copper(II) oxide (CuO) (P4/nmm, tetragonal), same cell size and shape as SnO | hybrid DFT (HSE06) | computed band gap: 0.00 eV